Calculated properties

intermetallic CaPt3Ga2 [P6/mmm, hexagonal] by DFT (r2SCAN) -> average Ca Bader charge 1.49 e, average Pt Bader charge -0.90 e, average Ga Bader charge 0.60 e
YRhO3 (yttrium rhodium oxide) [Cmcm, orthorhombic] by DFT (r2SCAN) -> average Y Bader charge 2.21 e, average Rh Bader charge 1.29 e, average O Bader charge -1.17 e
K2LiCaI5 (potassium lithium calcium iodide) [Cmc21, orthorhombic] by r²SCAN+rVV10 -> average K Bader charge 0.84 e, average Li Bader charge 0.89 e, average Ca Bader charge 1.53 e, average I Bader charge -0.82 e
intermetallic ScZr2Ag [P4mm, tetragonal] by DFT (r2SCAN) -> average Sc Bader charge 1.21 e, average Zr Bader charge 0.06 e, average Ag Bader charge -1.33 e
Sc4NiRu2Zn [R-3m] by DFT (r2SCAN) -> average Sc Bader charge 1.48 e, average Ni Bader charge -1.23 e, average Ru Bader charge -1.93 e, average Zn Bader charge -0.82 e
Tutton salt Cs2Mg(SO4)2·6H2O by DFT (r2SCAN) -> average Cs Bader charge 0.91 e, average Mg Bader charge 1.78 e, average H Bader charge 0.64 e, average S Bader charge 4.06 e, average O Bader charge -1.39 e
NaSr3SbO6 [R-3c, rhombohedral] by DFT (r2SCAN) -> average Na Bader charge 0.85 e, average Sr Bader charge 1.60 e, average Sb Bader charge 2.93 e, average O Bader charge -1.43 e
Ba3InTc2O9 (barium indium technetium oxide) [P63/mmc, hexagonal] by DFT (r2SCAN) -> average Ba Bader charge 1.61 e, average In Bader charge 2.01 e, average Tc Bader charge 2.12 e, average O Bader charge -1.23 e
intermetallic Ba3Au2Zn4 [C2/m, monoclinic] by DFT (r2SCAN) -> average Ba Bader charge 1.23 e, average Au Bader charge -1.18 e, average Zn Bader charge -0.33 e
U4Ru7Ge6 (uranium ruthenium germanide) [Im-3m, cubic] by DFT (r2SCAN) -> average U Bader charge 1.53 e, average Ru Bader charge -0.55 e, average Ge Bader charge -0.37 e
Mo2Mn3Si (molybdenum manganese silicide) [P63/mmc, hexagonal] by DFT (r2SCAN) -> average Mo Bader charge 0.30 e, average Mn Bader charge 0.01 e, average Si Bader charge -0.63 e
intermetallic Sr3Zn8Ga3 [C2/m, monoclinic] by DFT (r2SCAN) -> average Sr Bader charge 1.32 e, average Zn Bader charge -0.28 e, average Ga Bader charge -0.57 e
Ca3Pd3Ge (calcium palladium germanide) [Cmcm, orthorhombic] by DFT (r2SCAN) -> average Ca Bader charge 1.36 e, average Pd Bader charge -1.20 e, average Ge Bader charge -0.48 e
La3YAl2 [Pmc21] by DFT (r2SCAN) -> average La Bader charge 0.84 e, average Y Bader charge 1.09 e, average Al Bader charge -1.80 e
Al2AmSe4 (aluminum americium selenide) [Cccm, orthorhombic] by r²SCAN+rVV10 -> average Al Bader charge 2.23 e, average Am Bader charge 1.44 e, average Se Bader charge -1.47 e
AcRhH6 [R-3m] by DFT (r2SCAN) -> average Ac Bader charge 2.16 e, average Rh Bader charge 0.07 e, average H Bader charge -0.37 e
K2P (potassium phosphide) [R-3m, rhombohedral] by r²SCAN+rVV10 -> average K Bader charge 0.72 e, average P Bader charge -1.43 e
Sc6PtP2S3 [C2/m] by DFT (r2SCAN) -> average Sc Bader charge 1.68 e, average Pt Bader charge -1.88 e, average P Bader charge -1.84 e, average S Bader charge -1.51 e
Ba2AgAl4Ge3 (barium silver aluminum germanide) [P-4m2, tetragonal] by DFT (r2SCAN) -> average Ba Bader charge 1.20 e, average Ag Bader charge -1.29 e, average Al Bader charge 1.11 e, average Ge Bader charge -1.85 e
RbMnAtO6 [P312, trigonal] by DFT (r2SCAN) -> average Rb Bader charge 0.91 e, average Mn Bader charge 1.98 e, average At Bader charge 3.23 e, average O Bader charge -1.02 e
Na2CaZrSe4 (sodium calcium zirconium selenide) [P2/m, monoclinic] by r²SCAN+rVV10 -> average Na Bader charge 0.86 e, average Ca Bader charge 1.47 e, average Zr Bader charge 2.09 e, average Se Bader charge -1.32 e
C12H6O3 [C2/c, monoclinic] by r²SCAN+rVV10 -> average C Bader charge 0.23 e, average H Bader charge 0.11 e, average O Bader charge -1.15 e
La2Pd2Ge3 [Cmcm] by DFT (r2SCAN) -> average La Bader charge 1.48 e, average Pd Bader charge -0.56 e, average Ge Bader charge -0.61 e
potassium dihydrogen phosphate [P21, monoclinic] by DFT (r2SCAN) -> average K Bader charge 0.90 e, average H Bader charge 0.66 e, average P Bader charge 3.86 e, average O Bader charge -1.52 e